Simulation summary

H transfer from adsorbed CH3OH to adsorbed acac, giving Hacac* + CH3O*, on Mo(110), Hacac: acetylacetone (enol), acac: acetylacetonate / harmonic transition-state theory on rev-vdW-DF2 (remark: this method missed its lab check on barriers; a lower minimum lies just before the saddle) / common logarithm of the rate constant of the forward reaction in s⁻¹ per site, at 200 °C and unit coverages: 10.7 / common logarithm of the rate constant of the forward reaction in s⁻¹ per site, at 300 °C and unit coverages: 10.8 / common logarithm of the rate constant of the forward reaction in s⁻¹ per site, at 400 °C and unit coverages: 10.8
formation of Ti* and F* from TiF* on the Si-terminated (021) plane of C49-type TiSi2 (axis convention a < c < b) / harmonic transition-state theory on r²SCAN+rVV10//rev-vdW-DF2 (remark: the same calculation in rev-vdW-DF2 missed its lab check on barriers) / base-10 logarithm of the forward reaction rate constant in s⁻¹ at 200 °C: 1.1 / base-10 logarithm of the forward reaction rate constant in s⁻¹ at 300 °C: 3.0 / base-10 logarithm of the forward reaction rate constant in s⁻¹ at 400 °C: 4.4 / log₁₀(k_−1/s⁻¹), reverse step, per site with θ = 1 for each reacting adsorbate, T = 300 °C: 11.0
splitting of SiClN(CH3)2* into N(CH3)2* + SiCl* on the mixed cobalt/silicon-terminated CoSi(100) surface / harmonic transition-state theory on optB88-vdW//rev-vdW-DF2 (remark: the same calculation in rev-vdW-DF2 missed its lab check on barriers) / base-10 logarithm of the forward reaction rate constant in s⁻¹ at 200 °C: 5.1 / base-10 logarithm of the forward reaction rate constant in s⁻¹ at 300 °C: 6.5 / base-10 logarithm of the forward reaction rate constant in s⁻¹ at 400 °C: 7.6 / log₁₀(k_−1/s⁻¹), reverse step, per site with θ = 1 for each reacting adsorbate, T = 300 °C: 7.2
elementary step SiH3F* + * → SiH3* + F* on tetragonal MoSi2(112) with Si termination / harmonic transition-state theory on optB88-vdW//rev-vdW-DF2 (remark: the same calculation in rev-vdW-DF2 missed its lab check on barriers) / base-10 logarithm of the forward reaction rate constant in s⁻¹ at 200 °C: 4.2 / base-10 logarithm of the forward reaction rate constant in s⁻¹ at 300 °C: 5.5 / base-10 logarithm of the forward reaction rate constant in s⁻¹ at 400 °C: 6.4 / log₁₀(k_−1/s⁻¹), reverse step, per site with θ = 1 for each reacting adsorbate, T = 300 °C: -3.9 / log10 of the reactive sticking probability at 300 °C: -6.7
reaction Ti(N(CH3)2)2* + H* → Ti(N(CH3)2)* + HN(CH3)2* on N/Ti-terminated TiN(100) / harmonic transition-state theory on optB88-vdW//rev-vdW-DF2 (remark: the same calculation in rev-vdW-DF2 missed its lab check on barriers; the saddle is only one stage's, and another may be higher; DFT didn't follow the whole path) / common logarithm of the rate constant of the forward reaction in s⁻¹ per site, at 200 °C and unit coverages: -6.5 / common logarithm of the rate constant of the forward reaction in s⁻¹ per site, at 300 °C and unit coverages: -3.0 / common logarithm of the rate constant of the forward reaction in s⁻¹ per site, at 400 °C and unit coverages: -0.5 / log₁₀(k_−1/s⁻¹), reverse step, per site with θ = 1 for each reacting adsorbate, T = 300 °C: 8.4
the reaction CH2CH* → CH2* + CH* on Si-terminated NbSi2(10-12) / harmonic transition-state theory on optB88-vdW//rev-vdW-DF2 (remark: the same calculation in rev-vdW-DF2 missed its lab check on barriers; the barrier may be far too high, as the path may not begin at the reactant's lowest pose) / base-10 logarithm of the forward reaction rate constant in s⁻¹ at 200 °C: 5.4 / base-10 logarithm of the forward reaction rate constant in s⁻¹ at 300 °C: 6.7 / base-10 logarithm of the forward reaction rate constant in s⁻¹ at 400 °C: 7.7 / log₁₀(k_−1/s⁻¹), reverse step, per site with θ = 1 for each reacting adsorbate, T = 300 °C: 3.2
elementary step CH3CH2CH3* + * → CH3CH2CH2* + H* on Ru(10-15) / harmonic transition-state theory on RPBE//rev-vdW-DF2 (remark: the reactant is unbound in this method, so this means little) / base-10 logarithm of the forward reaction rate constant in s⁻¹ at 200 °C: 6.1 / base-10 logarithm of the forward reaction rate constant in s⁻¹ at 300 °C: 7.2 / base-10 logarithm of the forward reaction rate constant in s⁻¹ at 400 °C: 8.0
the reaction Ir(acac)3* + H* → Ir(acac)2* + Hacac* on Ir(111), Hacac: acetylacetone (enol), acac: acetylacetonate / harmonic transition-state theory on rev-vdW-DF2 (remark: this method missed its lab check on barriers; the barrier may be far too high, as the path may not begin at the reactant's lowest pose; only an estimate, as no saddle converged) / common logarithm of the rate constant of the forward reaction in s⁻¹ per site, at 200 °C and unit coverages: -0.5 / common logarithm of the rate constant of the forward reaction in s⁻¹ per site, at 300 °C and unit coverages: 2.1 / common logarithm of the rate constant of the forward reaction in s⁻¹ per site, at 400 °C and unit coverages: 3.9 / log₁₀(k_−1/s⁻¹), reverse step, per site with θ = 1 for each reacting adsorbate, T = 300 °C: -5.0
elementary step CFO* + * → CO* + F* on Rh(111) / harmonic transition-state theory on optB88-vdW//rev-vdW-DF2 (remark: the same calculation in rev-vdW-DF2 missed its lab check on barriers; the saddle is mainly another motion than the bond's breaking) / base-10 logarithm of the forward reaction rate constant in s⁻¹ at 200 °C: 10.9 / base-10 logarithm of the forward reaction rate constant in s⁻¹ at 300 °C: 11.3 / base-10 logarithm of the forward reaction rate constant in s⁻¹ at 400 °C: 11.6 / log₁₀(k_−1/s⁻¹), reverse step, per site with θ = 1 for each reacting adsorbate, T = 300 °C: 3.4
elementary step AlBrCl3* → AlBrCl2* + Cl* on the Al-terminated (110) surface of γ-TiAl / harmonic transition-state theory on RPBE//rev-vdW-DF2 (remark: DFT didn't follow the whole path) / base-10 logarithm of the forward reaction rate constant in s⁻¹ at 200 °C: 4.3 / base-10 logarithm of the forward reaction rate constant in s⁻¹ at 300 °C: 5.8 / base-10 logarithm of the forward reaction rate constant in s⁻¹ at 400 °C: 6.9 / log₁₀(k_−1/s⁻¹), reverse step, per site with θ = 1 for each reacting adsorbate, T = 300 °C: 2.2
reaction Al(N(CH3)3)* → Al* + N(CH3)3* on Al/Ni-terminated NiAl(110) / harmonic transition-state theory on rev-vdW-DF2 (remark: this method missed its lab check on barriers) / base-10 logarithm of the forward reaction rate constant in s⁻¹ at 200 °C: 4.0 / base-10 logarithm of the forward reaction rate constant in s⁻¹ at 300 °C: 5.7 / base-10 logarithm of the forward reaction rate constant in s⁻¹ at 400 °C: 6.9 / log₁₀(k_−1/s⁻¹), reverse step, per site with θ = 1 for each reacting adsorbate, T = 300 °C: 8.9
splitting of Ni(PF3)2* into Ni(PF3)* + PF3* on the mixed nickel/silicon-terminated NiSi(111) surface / harmonic transition-state theory on r²SCAN+rVV10//rev-vdW-DF2 (remark: the same calculation in rev-vdW-DF2 missed its lab check on barriers) / base-10 logarithm of the forward reaction rate constant in s⁻¹ at 200 °C: 6.5 / base-10 logarithm of the forward reaction rate constant in s⁻¹ at 300 °C: 7.6 / base-10 logarithm of the forward reaction rate constant in s⁻¹ at 400 °C: 8.4 / log₁₀(k_−1/s⁻¹), reverse step, per site with θ = 1 for each reacting adsorbate, T = 300 °C: 3.5